DFT results

Task: estimate the r2SCAN result for Y₈CN₃ (R3̄m).
Answer: elastic shear modulus 28 GPa and E 74 GPa